C10H9NO2 (space group P21) (at 1 GPa) was studied in r²SCAN+D4, where its calculated band gap equals 2.9 eV.